Calculations on a neutral As-on-Co antisite in YHfCoAs2 (P63mc) (30-atom cell, from the pure elements) with vdW-DF2 yield a defect formation energy of 2.75 eV.
With HSE06, we obtain for a neutral selenium vacancy (VSe) (site 3 of 5) in monoclinic WMo3Se5Te3 (Pm, No. 6) (24-atom simulation cell, with respect to the elemental phases) (remark: doubtful: it includes the strain energy of another functional's geometry) a defect formation energy of 3.35 eV.
Calculations on the neutral zinc self-interstitial (Zn_i) in rhombohedral SrMg4AgZn2 (R-3m, No. 166) (32-atom simulation cell, with respect to the elemental phases) with SevenNet-l3i5 (machine-learned potential) yield a defect formation energy of -0.47 eV.
Calculations on a neutral Hf-on-Mo antisite in Hf2MoN3 (P-6m2) (48-atom cell, from the pure elements) with PET-OMat-S (machine-learned potential) yield a defect formation energy of -4.27 eV.